Calculated properties

compound  symmetry  case  theory  result
AgGeTeO6  C2/c, no. 15  -  r2SCAN meta-GGA  shear modulus 49.4 GPa; Young's modulus 130 GPa; Poisson ratio 0.31; density 6.23 g/cm³; hydrostatic bulk modulus 100 GPa; universal anisotropy index 1.7
KHfON  Pca21  -  r²SCAN shifted to the HSE06 gap  refractive index at long wavelengths 1.92; electronic permittivity 3.68; refractive index at 589 nm 1.96; birefringence at long wavelengths 0.036; birefringence at 589 nm 0.048; Abbe number 28
NiCoAs2  P-3m1, no. 164  -  r2SCAN meta-GGA  interband ε2 (0.5 eV) 78; interband ε2 (0.75 eV) 46; interband ε2 (1 eV) 30; interband ε2 (1.25 eV) 25; interband ε2 (1.5 eV) 22; interband ε2 (2 eV) 14
Zn5Pt3  Cmmm, no. 65  -  r2SCAN meta-GGA  interband ε2 (0.5 eV) 68; interband ε2 (0.75 eV) 40; interband ε2 (1 eV) 27; interband ε2 (1.25 eV) 27; interband ε2 (1.5 eV) 24; interband ε2 (2 eV) 13
Ru9WV2  R3m, no. 160  -  r2SCAN meta-GGA  wavelength (dip in reflectance) 580 nm; reflectance (dip in reflectance) 67 %
Pt5ZrMg4  P4/mmm, no. 123  -  r2SCAN meta-GGA  net moment 0.00 μB per atom
V2WRu  Fm-3m  -  r2SCAN meta-GGA  permittivity at 633 nm (ε1) 2.7; permittivity at 633 nm (ε2) 35
Re2O11P2  Pnma, no. 62  -  r2SCAN meta-GGA  gap slope with pressure 14.2 meV/GPa; theoretical gap slope with log volume -0.45 eV; theoretical least direct gap slope with log volume -0.28 eV; hydrostatic bulk modulus 31.6 GPa
In4Au2EuCa  Amm2, no. 38  -  r2SCAN meta-GGA  mean Bader charge (Ca) 1.40 e; mean Bader charge (Eu) 1.30 e; mean Bader charge (Au) -1.34 e; mean Bader charge (In) -0.01 e
Ga8Pd4Ba  I4/mmm, no. 139  -  r2SCAN meta-GGA  energy of formation -0.47 eV per atom
Rb2Te2Se3  C2/m  -  r²SCAN+rVV10  interband ε2 (3 eV) 2.6; interband ε2 (5 eV) 3.3
colquiriite-type CrCaLiF6  -  -  r²SCAN+U  hole mass (in the ab plane) 39 m_e; hole mass (along c) 28 m_e
Ir2MnNb  P4/mmm, no. 123  Mössbauer hyperfine parameters of 193Ir  r2SCAN meta-GGA  isomer shift against Ir metal (Ir) 0.94 mm/s
Rh2BaAs2  C2/c, no. 15  -  r2SCAN meta-GGA  field gradient Vzz (As) -7.58 ×10²¹ V/m²; field gradient's asymmetry (As) 0.31; quadrupole coupling size (As) 57.0 MHz; highest NQR line (As) 29.0 MHz
Mn2CuCaBa2F14  C2/c, no. 15  -  r²SCAN+U  field gradient Vzz (Ba) 4.36 ×10²¹ V/m²; field gradient's asymmetry (Ba) 0.28; quadrupole coupling size (Ba) 24.9 MHz; highest NQR line (Ba) 12.6 MHz; field gradient Vzz (Ca) -1.89 ×10²¹ V/m²; field gradient's asymmetry (Ca) 1
Ga5Cu3La2  P-4m2, no. 115  -  r2SCAN meta-GGA  states at the Fermi level per eV per atom of its element (La 5d) 0.71; states at the Fermi level per eV per atom of its element (La 4f) 0.078; states at the Fermi level per eV per atom of its element (Cu 3d) 0.12; states at the Fermi level per eV per atom of its element (Ga 4s) 0.038; states at the Fermi level per eV per atom of its element (Ga 4p) 0.30
Ti11SrO20  P-1, no. 2  -  r²SCAN+U  elastic constant (C44) 82.3 GPa; elastic constant (C55) 91.6 GPa; elastic constant (C66) 77.2 GPa; elastic constant (C14) 0.7 GPa; elastic constant (C15) -8.6 GPa; elastic constant (C16) -5.1 GPa
lutetium fluoride  P-3m1, no. 164  -  HSE06 hybrid DFT  theoretical least direct gap 9.63 eV; theoretical band gap with spin-orbit coupling 9.31 eV; theoretical least direct gap with spin-orbit coupling 9.52 eV
Ag6Zn6Ga  P6/mmm  -  r2SCAN meta-GGA  unscreened plasma energy of free electrons 5.68 eV; least unscreened plasma energy over polarisations 5.58 eV; lowest plasmon 10.13 eV; plasmonic quality −ε1/ε2 at 633 nm 1.1; sunlight absorbed by an opaque piece 23 %; daylight through a 10 nm film 19 %
Rh6BaAs4  P-6m2, no. 187  -  r2SCAN meta-GGA  absorption of a small sphere in water (400 to 700 nm) 13 μm²/μm³; absorption of a small sphere in water (700 to 1350 nm) 4.6 μm²/μm³
ZnY2Te  R-3m, no. 166  -  r²SCAN+rVV10  states at Fermi level with spin-orbit coupling 0.63 per eV per atom
EuCa3N2I2  Pm, no. 6  -  r2SCAN meta-GGA  sizes of spin moments (with spin-orbit coupling, Eu) 6.64 μB; net spin moment (with spin-orbit coupling) 6.98 μB per formula unit
CdTiS3O12  R3c, no. 161  -  r2SCAN meta-GGA  energy above hull 0.0 meV/atom; cohesive energy 4.63 eV/atom; density 3.17 g/cm³
ZnZr2Mg  Cm, no. 8  -  r2SCAN meta-GGA  energy of formation -0.08 eV per atom
AlZn2AuSr  Imm2, no. 44  -  r2SCAN meta-GGA  permittivity at 633 nm (ε1) -14; permittivity at 633 nm (ε2) 16
AlCaBa2Si2  Ibam, no. 72  -  r2SCAN meta-GGA  field gradient Vzz (Si) -3.20 ×10²¹ V/m²; field gradient's asymmetry (Si) 0.38
C10H8Br2HgN2S2  C2/c, no. 15  -  r²SCAN+rVV10  shear modulus 3.9 GPa; Young's modulus 10.5 GPa; Poisson ratio 0.34; density 2.71 g/cm³; hydrostatic bulk modulus 10.7 GPa; universal anisotropy index 10
PuBaCsCl6  P-31c, no. 163  -  r²SCAN+rVV10  distance to the next valence band of its spin 0.00 eV; distance to the valence top of the other spin 2.64 eV
Ni2AlSi  P4/mmm  -  r2SCAN meta-GGA  colour CIELAB (L*) 78; colour CIELAB (a*) -1; colour CIELAB (b*) 1; colour CIELAB (C*) 1
RuTeSe  Fdd2, no. 43  -  r2SCAN meta-GGA  electrons per atom (filled shells, Ru 4d) 7.3; band centre from the valence band top (filled shells, Ru 4d) -2.22 eV; electrons per atom (filled shells, Te 5s) 1.7; band centre from the valence band top (filled shells, Te 5s) -12.02 eV; electrons per atom (filled shells, Te 5p) 3.9; band centre from the valence band top (filled shells, Te 5p) -3.92 eV
Sr12Co10O27  P1  -  r²SCAN+U  nearest neighbours (Co–O) 1.79 Å; nearest neighbours (Sr–O) 2.42 Å
elpasolite LuNaK2F6  -  -  r2SCAN meta-GGA  electrons per atom (filled shells, F 2p) 5.7; band centre from the valence band top (filled shells, F 2p) -2.11 eV